crystal  case  functional  remark  result
gas-phase conversion of NbF₅ to Nb(HCOO)F₄ via protonolysis by HCOOH with release of HF  -  transition-state theory with Eckart tunneling on ωB97M-V//ωB97X-D3(BJ)  this method missed its lab check on rates; overstated, as the saddle lies below the reactants  log10 of the rate constant in cm³ molecule⁻¹ s⁻¹ (100 °C, high-pressure limit) -14.8; log10 of the rate constant in cm³ molecule⁻¹ s⁻¹ (200 °C, high-pressure limit) -14.7; log10 of the rate constant in cm³ molecule⁻¹ s⁻¹ (300 °C, high-pressure limit) -14.7; log10 of the rate constant in cm³ molecule⁻¹ s⁻¹ (400 °C, high-pressure limit) -14.6
gas-phase abstraction Ru(CH2CHCHCH2)(PhEt) + OH → Ru(cyclo[C(CH2CH2)CHCHCHCHCH])(CH2CHCHCH2) + H2O  PhEt: ethylbenzene  transition-state theory with Eckart tunneling on PW6B95-D3(BJ)//ωB97X-D3(BJ)  not checked against measurements; overstated, as the saddle lies below the reactants  log10 of the rate constant in cm³ molecule⁻¹ s⁻¹ (100 °C, high-pressure limit) -11.0; log10 of the rate constant in cm³ molecule⁻¹ s⁻¹ (200 °C, high-pressure limit) -11.5; log10 of the rate constant in cm³ molecule⁻¹ s⁻¹ (300 °C, high-pressure limit) -11.8; log10 of the rate constant in cm³ molecule⁻¹ s⁻¹ (400 °C, high-pressure limit) -12.0
gas-phase reaction MoOF₄ + SiH₃N(CH₃)₂ → MoO(N(CH₃)₂)F₃ + SiH₃F  -  transition-state theory with Eckart tunneling on r2SCAN-D4//ωB97X-D3(BJ) (ωB97X-V for some structures)  not checked against measurements; overstated, as the saddle lies below the reactants  log10 of the rate constant in cm³ molecule⁻¹ s⁻¹ (100 °C, high-pressure limit) -13.8; log10 of the rate constant in cm³ molecule⁻¹ s⁻¹ (200 °C, high-pressure limit) -14.3; log10 of the rate constant in cm³ molecule⁻¹ s⁻¹ (300 °C, high-pressure limit) -14.5; log10 of the rate constant in cm³ molecule⁻¹ s⁻¹ (400 °C, high-pressure limit) -14.6
the gas-phase oxidative addition Ru(dmbd)(CO)2 + SiH2Cl2 → Ru(SiH2Cl)(dmbd)Cl(CO)2  dmbd: 2,3-dimethylbutadiene  transition-state theory with Eckart tunneling on ωB97M-V//ωB97X-D3(BJ)  this method missed its lab check on rates; part of the path wasn't followed, so the barrier may be higher; overstated, as the saddle lies below the reactants; may be far slower at low pressure  log10 of the rate constant in cm³ molecule⁻¹ s⁻¹ (100 °C, high-pressure limit) -15.6; log10 of the rate constant in cm³ molecule⁻¹ s⁻¹ (200 °C, high-pressure limit) -15.7; log10 of the rate constant in cm³ molecule⁻¹ s⁻¹ (300 °C, high-pressure limit) -15.8; log10 of the rate constant in cm³ molecule⁻¹ s⁻¹ (400 °C, high-pressure limit) -15.8
gas-phase reaction MoH2Cp2 + Si(OH)(OSiH3)3 → MoHCp2(OH) + SiH(OSiH3)3  second reactant: a molecular model of a lone silanol; surface modeled: silica  transition-state theory with Eckart tunneling on ωB97M-V//ωB97X-D3(BJ)  not checked against measurements  log10 of the rate constant in cm³ molecule⁻¹ s⁻¹ (100 °C, high-pressure limit) -43.3; log10 of the rate constant in cm³ molecule⁻¹ s⁻¹ (200 °C, high-pressure limit) -37.9; log10 of the rate constant in cm³ molecule⁻¹ s⁻¹ (300 °C, high-pressure limit) -34.2; log10 of the rate constant in cm³ molecule⁻¹ s⁻¹ (400 °C, high-pressure limit) -31.7
gas-phase reaction MoCl5 + Si(NH2)(OSiH3)3 → Mo(NH2)Cl4 + SiCl(OSiH3)3  second reactant: a molecular model of an amino group on oxide; surface modeled: silicon oxynitride  transition-state theory with Eckart tunneling on PW6B95-D3(BJ)//ωB97X-D3(BJ)  not checked against measurements; overstated, as the saddle lies below the reactants  log10 of the rate constant in cm³ molecule⁻¹ s⁻¹ (100 °C, high-pressure limit) -18.0; log10 of the rate constant in cm³ molecule⁻¹ s⁻¹ (200 °C, high-pressure limit) -17.9; log10 of the rate constant in cm³ molecule⁻¹ s⁻¹ (300 °C, high-pressure limit) -17.8; log10 of the rate constant in cm³ molecule⁻¹ s⁻¹ (400 °C, high-pressure limit) -17.7
O-atom transfer WO₂Cl₂(g) + CO(g) → WOCl₂(g) + CO₂(g)  -  transition-state theory with Eckart tunneling on PW6B95-D3(BJ)//ωB97X-D3(BJ)  the same calculation in ωB97M-V missed its lab check on rates; needs a change of spin, so may be far slower; strong spin-orbit coupling is left out  log10 of the rate constant in cm³ molecule⁻¹ s⁻¹ (100 °C, singlet path, high-pressure limit) -27.8; log10 of the rate constant in cm³ molecule⁻¹ s⁻¹ (200 °C, singlet path, high-pressure limit) -24.8; log10 of the rate constant in cm³ molecule⁻¹ s⁻¹ (300 °C, singlet path, high-pressure limit) -22.8; log10 of the rate constant in cm³ molecule⁻¹ s⁻¹ (400 °C, singlet path, high-pressure limit) -21.4
metathesis reaction NbCl₅ + SiH₂Cl₂ → NbHCl₄ + SiHCl₃ in the gas phase  -  transition-state theory with Eckart tunneling on r2SCAN-D4//ωB97X-D3(BJ)  not checked against measurements  log10 of the rate constant in cm³ molecule⁻¹ s⁻¹ (100 °C, high-pressure limit) -24.2; log10 of the rate constant in cm³ molecule⁻¹ s⁻¹ (200 °C, high-pressure limit) -22.3; log10 of the rate constant in cm³ molecule⁻¹ s⁻¹ (300 °C, high-pressure limit) -21.0; log10 of the rate constant in cm³ molecule⁻¹ s⁻¹ (400 °C, high-pressure limit) -20.0
the gas-phase ligand exchange Ni(CH2CHCH2)Cp + AlH3 → NiHCp + AlH2(CH2CHCH2)  -  transition-state theory with Eckart tunneling on PW6B95-D3(BJ)//ωB97X-D3(BJ)  not checked against measurements; in ωB97M-V at 300 °C it's limited by the products' separation, so only an upper bound; part of the path wasn't followed, so the barrier may be higher; needs a change of spin, so may be far slower; overstated, as the saddle lies below the reactants  log10 of the rate constant in cm³ molecule⁻¹ s⁻¹ (100 °C, triplet path, high-pressure limit) -15.8; log10 of the rate constant in cm³ molecule⁻¹ s⁻¹ (200 °C, triplet path, high-pressure limit) -13.8; log10 of the rate constant in cm³ molecule⁻¹ s⁻¹ (300 °C, triplet path, high-pressure limit) -12.4; log10 of the rate constant in cm³ molecule⁻¹ s⁻¹ (400 °C, triplet path, high-pressure limit) -11.4
gas-phase silylation Ti(N(CH3)2)3Cp + Si2H6 → Ti(N(CH3)2)2(SiH3)Cp + SiH3N(CH3)2  -  transition-state theory with Eckart tunneling on PBE0-D3(BJ)//ωB97X-D3(BJ)  not checked against measurements  log10 of the rate constant in cm³ molecule⁻¹ s⁻¹ (100 °C, high-pressure limit) -34.7; log10 of the rate constant in cm³ molecule⁻¹ s⁻¹ (200 °C, high-pressure limit) -31.2; log10 of the rate constant in cm³ molecule⁻¹ s⁻¹ (300 °C, high-pressure limit) -28.8; log10 of the rate constant in cm³ molecule⁻¹ s⁻¹ (400 °C, high-pressure limit) -27.1
silylation channel of the gas-phase SiHCl₃ + SiH₄ reaction leading to SiH₃SiHCl₂ + HCl  -  transition-state theory with Eckart tunneling on r2SCAN-D4//ωB97X-D3(BJ)  not checked against measurements  log10 of the rate constant in cm³ molecule⁻¹ s⁻¹ (100 °C, high-pressure limit) -44.7; log10 of the rate constant in cm³ molecule⁻¹ s⁻¹ (200 °C, high-pressure limit) -37.9; log10 of the rate constant in cm³ molecule⁻¹ s⁻¹ (300 °C, high-pressure limit) -33.4; log10 of the rate constant in cm³ molecule⁻¹ s⁻¹ (400 °C, high-pressure limit) -30.2
the gas-phase abstraction GeCl2 + SiH3 → GeCl + SiH3Cl  -  transition-state theory with Eckart tunneling on CCSD(T)//ωB97X-D3(BJ)  this method's rates of abstraction were about tenfold off measurements; overstated, as the saddle lies below the reactants; its basis overbinds saddles with such heavy atoms, so the barrier is probably too low  log10 of the rate constant in cm³ molecule⁻¹ s⁻¹ (100 °C, high-pressure limit) -9.9; log10 of the rate constant in cm³ molecule⁻¹ s⁻¹ (200 °C, high-pressure limit) -10.6; log10 of the rate constant in cm³ molecule⁻¹ s⁻¹ (300 °C, high-pressure limit) -11.0; log10 of the rate constant in cm³ molecule⁻¹ s⁻¹ (400 °C, high-pressure limit) -11.3
gas-phase protolysis MoO2Cl2 + (CH3)3CNH2 → MoO2((CH3)3CNH)Cl + HCl  -  transition-state theory with Eckart tunneling on ωB97M-V//ωB97X-D3(BJ)  this method missed its lab check on rates  log10 of the rate constant in cm³ molecule⁻¹ s⁻¹ (100 °C, high-pressure limit) -20.9; log10 of the rate constant in cm³ molecule⁻¹ s⁻¹ (200 °C, high-pressure limit) -19.7; log10 of the rate constant in cm³ molecule⁻¹ s⁻¹ (300 °C, high-pressure limit) -19.0; log10 of the rate constant in cm³ molecule⁻¹ s⁻¹ (400 °C, high-pressure limit) -18.4
gas-phase conversion of NbI₅ to Nb(NH₂NH)I₄ via protonolysis by N₂H₄ with release of HI  -  transition-state theory with Eckart tunneling on PW6B95-D3(BJ)//ωB97X-D3(BJ)  the same calculation in ωB97M-V missed its lab check on rates; overstated, as the saddle lies below the reactants  log10 of the rate constant in cm³ molecule⁻¹ s⁻¹ (100 °C, high-pressure limit) -10.1; log10 of the rate constant in cm³ molecule⁻¹ s⁻¹ (200 °C, high-pressure limit) -11.2; log10 of the rate constant in cm³ molecule⁻¹ s⁻¹ (300 °C, high-pressure limit) -12.0; log10 of the rate constant in cm³ molecule⁻¹ s⁻¹ (400 °C, high-pressure limit) -12.5
gas-phase ligand substitution of RuCl₄ with SiH₃N(CH₃)₂, giving Ru(N(CH₃)₂)Cl₃ and releasing SiH₃Cl  -  transition-state theory with Eckart tunneling on r2SCAN-D4//ωB97X-D3(BJ) (ωB97X-V for some structures)  not checked against measurements; a ground state's spin is unsure; overstated, as the saddle lies below the reactants  log10 of the rate constant in cm³ molecule⁻¹ s⁻¹ (100 °C, high-pressure limit) -11.9; log10 of the rate constant in cm³ molecule⁻¹ s⁻¹ (200 °C, high-pressure limit) -12.8; log10 of the rate constant in cm³ molecule⁻¹ s⁻¹ (300 °C, high-pressure limit) -13.2; log10 of the rate constant in cm³ molecule⁻¹ s⁻¹ (400 °C, high-pressure limit) -13.5
gas-phase reaction MoOF4 + Si(OOH)(OSiH3)3 → MoO(OOSi(OSiH3)3)F3 + HF  second reactant: a molecular model of a hydroperoxide; surface modeled: silica  transition-state theory with Eckart tunneling on PBE0-D3(BJ)//ωB97X-D3(BJ)  not checked against measurements; another of the model's groups binds in the highest saddle, which may lie too low  log10 of the rate constant in cm³ molecule⁻¹ s⁻¹ (100 °C, high-pressure limit) -21.1; log10 of the rate constant in cm³ molecule⁻¹ s⁻¹ (200 °C, high-pressure limit) -20.3; log10 of the rate constant in cm³ molecule⁻¹ s⁻¹ (300 °C, high-pressure limit) -19.7; log10 of the rate constant in cm³ molecule⁻¹ s⁻¹ (400 °C, high-pressure limit) -19.2
metathesis reaction SiH(CH₃)₃ + Al(CH₃)₃ → Si(CH₃)₄ + AlH(CH₃)₂ in the gas phase  -  transition-state theory with Eckart tunneling on CCSD(T)//ωB97X-D3(BJ)  not checked against measurements  log10 of the rate constant in cm³ molecule⁻¹ s⁻¹ (100 °C, high-pressure limit) -29.1; log10 of the rate constant in cm³ molecule⁻¹ s⁻¹ (200 °C, high-pressure limit) -26.2; log10 of the rate constant in cm³ molecule⁻¹ s⁻¹ (300 °C, high-pressure limit) -24.2; log10 of the rate constant in cm³ molecule⁻¹ s⁻¹ (400 °C, high-pressure limit) -22.8
gas-phase reaction HfCl4 + Si(CH3)(OSiH3)3 → Hf(CH3)Cl3 + SiCl(OSiH3)3  second reactant: a molecular model of a methyl; surface modeled: a low-k organosilicate  transition-state theory with Eckart tunneling on ωB97M-V//ωB97X-D3(BJ)  not checked against measurements; another of the model's groups binds in the highest saddle, which may lie too low  log10 of the rate constant in cm³ molecule⁻¹ s⁻¹ (100 °C, high-pressure limit) -34.0; log10 of the rate constant in cm³ molecule⁻¹ s⁻¹ (200 °C, high-pressure limit) -30.3; log10 of the rate constant in cm³ molecule⁻¹ s⁻¹ (300 °C, high-pressure limit) -27.8; log10 of the rate constant in cm³ molecule⁻¹ s⁻¹ (400 °C, high-pressure limit) -26.0
the gas-phase silylation InCl3 + Si2H6 → In(SiH3)Cl2 + SiH3Cl  -  transition-state theory with Eckart tunneling on ωB97M-V//ωB97X-D3(BJ)  not checked against measurements  log10 of the rate constant in cm³ molecule⁻¹ s⁻¹ (100 °C, high-pressure limit) -28.9; log10 of the rate constant in cm³ molecule⁻¹ s⁻¹ (200 °C, high-pressure limit) -25.8; log10 of the rate constant in cm³ molecule⁻¹ s⁻¹ (300 °C, high-pressure limit) -23.7; log10 of the rate constant in cm³ molecule⁻¹ s⁻¹ (400 °C, high-pressure limit) -22.2
gas-phase insertion pathway from WOF₄ + SiCl₂ to WO(SiCl₂F)F₃  -  transition-state theory with Eckart tunneling on PBE0-D3(BJ)//ωB97X-D3(BJ)  the same calculation in ωB97M-V missed its lab check on rates; overstated, as the saddle lies below the reactants; may be far slower at low pressure  log10 of the rate constant in cm³ molecule⁻¹ s⁻¹ (100 °C, high-pressure limit) -12.4; log10 of the rate constant in cm³ molecule⁻¹ s⁻¹ (200 °C, high-pressure limit) -12.9; log10 of the rate constant in cm³ molecule⁻¹ s⁻¹ (300 °C, high-pressure limit) -13.2; log10 of the rate constant in cm³ molecule⁻¹ s⁻¹ (400 °C, high-pressure limit) -13.4
gas-phase abstraction CuCl + H → Cu + HCl  -  transition-state theory with Eckart tunneling on r2SCAN-D4//ωB97X-D3(BJ)  not checked against measurements; in ωB97M-V at 300 °C it's limited by collisions, so only an upper bound; overstated, as the saddle lies below the reactants  log10 of the rate constant in cm³ molecule⁻¹ s⁻¹ (100 °C, high-pressure limit) -8.7; log10 of the rate constant in cm³ molecule⁻¹ s⁻¹ (200 °C, high-pressure limit) -8.6; log10 of the rate constant in cm³ molecule⁻¹ s⁻¹ (300 °C, high-pressure limit) -8.6; log10 of the rate constant in cm³ molecule⁻¹ s⁻¹ (400 °C, high-pressure limit) -8.5
the gas-phase silylation Ti(CH3)Cl3 + SiH4 → Ti(SiH3)(CH3)Cl2 + HCl  -  transition-state theory with Eckart tunneling on CCSD(T)//ωB97X-D3(BJ)  not checked against measurements; its basis overbinds saddles with such heavy atoms, so the barrier is probably too low  log10 of the rate constant in cm³ molecule⁻¹ s⁻¹ (100 °C, high-pressure limit) -40.4; log10 of the rate constant in cm³ molecule⁻¹ s⁻¹ (200 °C, high-pressure limit) -34.6; log10 of the rate constant in cm³ molecule⁻¹ s⁻¹ (300 °C, high-pressure limit) -30.8; log10 of the rate constant in cm³ molecule⁻¹ s⁻¹ (400 °C, high-pressure limit) -28.0
the gas-phase silylation Rh(CH2CHCH2)(CO)2 + SiH4 → Rh(SiH3)(CO)2 + CH3CHCH2  -  transition-state theory with Eckart tunneling on PW6B95-D3(BJ)//ωB97X-D3(BJ)  not checked against measurements  log10 of the rate constant in cm³ molecule⁻¹ s⁻¹ (100 °C, high-pressure limit) -21.8; log10 of the rate constant in cm³ molecule⁻¹ s⁻¹ (200 °C, high-pressure limit) -20.0; log10 of the rate constant in cm³ molecule⁻¹ s⁻¹ (300 °C, high-pressure limit) -18.8; log10 of the rate constant in cm³ molecule⁻¹ s⁻¹ (400 °C, high-pressure limit) -17.9
gas-phase CH₄ activation by CuCl through oxidative addition to yield CuH(CH₃)Cl  -  transition-state theory with Eckart tunneling on PW6B95-D3(BJ)//ωB97X-D3(BJ)  the same calculation in ωB97M-V missed its lab check on rates; needs a change of spin, so may be far slower; may be far slower at low pressure; a path in another spin may be far faster  log10 of the rate constant in cm³ molecule⁻¹ s⁻¹ (100 °C, triplet path, high-pressure limit) -57.6; log10 of the rate constant in cm³ molecule⁻¹ s⁻¹ (200 °C, triplet path, high-pressure limit) -47.6; log10 of the rate constant in cm³ molecule⁻¹ s⁻¹ (300 °C, triplet path, high-pressure limit) -41.1; log10 of the rate constant in cm³ molecule⁻¹ s⁻¹ (400 °C, triplet path, high-pressure limit) -36.4